Calculated properties

Q: What does r²SCAN+rVV10 give for TaPNCl₇ in P2₁/c?
A: The average electron effective mass is 25.00 m_0.

Q: What does r2SCAN give for PbNa₂O₃ in C2/m?
A: The average electron effective mass is 0.35 m_0.

Task: estimate the r²SCAN+rVV10 result for Rb3La2UTe6 in C2/m.
Answer: average electron effective mass 0.54 m_0

Task: estimate the r²SCAN+U+rVV10 result for RhCoCsCl₆ in C2.
Answer: average electron effective mass 11.00 m_0

Task: estimate the r2SCAN result for NpOF in Pmmn.
Answer: average electron effective mass 4.00 m_0

Task: estimate the r²SCAN+rVV10 result for NaB₆C₆N₁₂H₃₀I in R-3.
Answer: average electron effective mass 1.50 m_0

Task: estimate the r2SCAN result for LiGe₂N₃ in Cmc2₁.
Answer: average electron effective mass 0.32 m_0

Task: estimate the r2SCAN result for PuBa₃Tl₂O₉ in P-3m1.
Answer: average electron effective mass 0.69 m_0

Q: What does r2SCAN give for BeS in R3m?
A: The average electron effective mass is 0.60 m_0.

Q: What does r²SCAN+rVV10 give for YbHAt in P4/nmm?
A: The average electron effective mass is 0.47 m_0.

Task: estimate the r2SCAN result for Bi6O5F8 in P1.
Answer: average electron effective mass 0.69 m_0

Task: estimate the r²SCAN+rVV10 result for C14H15N5S2 in P-1.
Answer: average electron effective mass 10.00 m_0